Calculated properties

(10-10)-oriented Ta₂Fe₃Ga surface [P6₃/mmc], t_film = 8.3 Å by HSE06 => calculated band gap 0.00 eV
(100)-oriented HfCo₂Ga₅ surface [I4/mmm], t_film = 5.9 Å by r2SCAN => net magnetic moment μ 0.27 μB per atom
VPd [P4/nmm] by BEEF-vdW => average volume per atom 14.6 Å3/atom
(110)-oriented GaAlNP surface [Pmc2₁], t_film = 9.1 Å by r2SCAN+D3(BJ)-ATM => electron affinity 3.66 eV
ScHf₄Rh₅ [P4/mmm] by PET-MAD-S 1.6 (machine-learned potential) => K_0 151 GPa
Zr5In3 [Fmmm] by PET-OMAD-S (machine-learned potential) (remark: doubtful: it relaxed to a cell whose proportions differ from the given one's by over 8%) => polycrystalline shear modulus in the Voigt-Reuss-Hill approximation 33.87 GPa, Hill Young's modulus E_H 90.26 GPa, Voigt-Reuss-Hill Poisson ratio ν_VRH 0.333, aggregate compressional wave velocity V_P 4.185 km s⁻¹, isotropic aggregate V_S 2.096 km s⁻¹, Debye temperature from elastic constants 251.5 K
Li5AgCu [Imm2] by PBEsol => average DOS within approximately ±0.4 eV of the Fermi level 0.359 states/eV per atom
(010)-oriented Mg₆SSe₅ surface [C2/m], t_film = 11.5 Å by r2SCAN => ionization potential 5.23 eV
(010)-oriented Zr₂ZnAl surface [Amm2], t_film = 10.1 Å by LDA => E_vac − E_F 3.56 eV
RhInBi [F-43m] by LDA => average DOS within approximately ±0.4 eV of the Fermi level 0.459 states/eV per atom
MgPdCuO₄ [Imma], neutral magnesium antisite on the palladium site, periodic cell with 28 atoms by r2SCAN => calculated gap between the highest occupied and lowest unoccupied levels 0.000 eV
(11-20)-oriented B₅SbAs₄ surface [R3m], t_film = 3.4 Å by HSE06 => calculated minimum vertical band gap 2.170 eV
Ca₂Ni₃GaSi₄ [P-4m2] by r2SCAN => a-axis length 3.959 Å, lattice parameter c 9.896 Å
(10-11)-oriented Fe₃Ga₂ surface [R-3m], t_film = 16.7 Å by PBEsol => average DOS within approximately ±0.2 eV of the Fermi level 0.757 states/eV per atom, spin polarization near E_F -38.72 %, highest spin moment of any atom 2.308 Bohr magnetons
AuAg₅ [P-62m], substitutional zinc on the silver site (next to 9 Ag and 3 Au), 1 in every 30 substituted by PBEsol (remark: doubtful) => substitution energy E_sub -0.09 eV
TiMo₂NbTe₃Se₅ [Pm] by mBEEF (remark: doubtful: it includes the strain energy of another functional's geometry) => alloy formation enthalpy from the Pmm2 parent compounds TiMo₂NbSe₈ and TiMo₂NbTe₈ 9.927 meV/atom
(110)-oriented Pd₂NiAu surface [P4/mmm], t_film = 3.9 Å by r2SCAN => calculated band gap 0.00 eV
minium (Pb₃O₄), substitutional strontium on the lead site (6-fold site), 1 in every 12 substituted by LDA (remark: doubtful) => net spin magnetisation per cell 0.181 Bohr magnetons, highest spin moment of any atom 0.013 Bohr magnetons
Co₅Ag₃ [P1], substitutional cadmium on the silver site (next to 6 Ag and 6 Co), 1 in every 12 substituted by optPBE-vdW => average DOS within approximately ±0.4 eV of the Fermi level 1.111 states/eV per atom, spin polarization near E_F -71.49 %, net spin magnetisation per cell 32.41 Bohr magnetons, highest spin moment of any atom 1.681 Bohr magnetons
(110)-oriented Ga₂SnTe surface [I-42d], t_film = 13.1 Å by LDA => ionization potential 4.59 eV
(110)-oriented VRuGa surface [I4mm], t_film = 10.6 Å by r2SCAN+SOC (remark: doubtful: it includes the strain energy of another functional's geometry) => surface formation energy 1.80 J/m2
(100)-oriented Cs₂SnCl₃Br surface [I4mm], t_film = 13.7 Å by MACE-MPA-0 (machine-learned potential) => surface formation energy 0.13 J/m2
GaAl7P7As [Cm], neutral H interstitial, 32-atom cell, from the pure elements by r2SCAN => E_f 1.97 eV
SrTiP₂O₈ [C2/c], substitutional germanium on the phosphorus site, 1 in every 8 substituted by PET-OMat-S (machine-learned potential) => substitution energy E_sub 4.17 eV